When tetragonal IrAgIn$_4$ (I4/mcm) is calculated with r2SCAN, the λ at the reflectance dip is 440 nm and the reflectivity at the dip wavelength is 49 %. We ran r2SCAN on SrTaO3 (P4/mbm) and found that its λ at the reflectance dip is 420 nm and its reflectivity at the dip wavelength is 2 %. We ran r2SCAN on hexagonal BaGaGe (P-6m2) and found that its λ at the reflectance dip is 740 nm and its reflectivity at the dip wavelength is 33 %. When orthorhombic MgSc$_2$Se$_3$ (Immm) is calculated with r2SCAN, the λ at the reflectance dip is 530 nm and the reflectivity at the dip wavelength is 5 %. When orthorhombic La$_4$BiSe$_2$S (Imma) is calculated with r²SCAN+rVV10, the λ at the reflectance dip is 670 nm and the reflectivity at the dip wavelength is 17 %. We ran r2SCAN on Ba2PtGa3 (Fmmm) and found that its λ at the reflectance dip is 410 nm and its reflectivity at the dip wavelength is 30 %. We ran r²SCAN+rVV10 on rhombohedral Sr$_2$MgIr (R3m) and found that its λ at the reflectance dip is 510 nm and its reflectivity at the dip wavelength is 42 %. When ZrPtCu (I4mm) is calculated with r2SCAN, the λ at the reflectance dip is 440 nm and the reflectivity at the dip wavelength is 39 %. When rhombohedral CaY$_3$Cu$_4$ (R-3m) is calculated with r2SCAN, the λ at the reflectance dip is 430 nm and the reflectivity at the dip wavelength is 29 %. When tetragonal Au$_2$NiAl (P4/mmm) is calculated with r2SCAN, the λ at the reflectance dip is 670 nm and the reflectivity at the dip wavelength is 49 %. We ran r2SCAN on monoclinic Cu$_5$Au$_2$Al$_2$ (C2/m) and found that its λ at the reflectance dip is 400 nm and its reflectivity at the dip wavelength is 40 %. We ran r2SCAN on orthorhombic CeMnH$_5$ (Cmcm) and found that its λ at the reflectance dip is 690 nm and its reflectivity at the dip wavelength is 19 %. When orthorhombic Ag$_2$SF (Imma) is calculated with r2SCAN, the λ at the reflectance dip is 410 nm and the reflectivity at the dip wavelength is 15 %. We ran r2SCAN on tetragonal MgTi$_2$Rh$_3$ (P4/mmm) and found that its λ at the reflectance dip is 520 nm and its reflectivity at the dip wavelength is 45 %. When rhombohedral LaPt$_2$Cu (R-3m) is calculated with r2SCAN, the λ at the reflectance dip is 720 nm and the reflectivity at the dip wavelength is 45 %. We ran r2SCAN on Th5AsS4 (Immm) and found that its λ at the reflectance dip is 410 nm and its reflectivity at the dip wavelength is 14 %.